First-principles data

BEEF-vdW run on Al2CuRu3 (space group P-3m1) (remark: doubtful: it includes the strain energy of another functional's geometry) finished: E_f = -0.28 eV/atom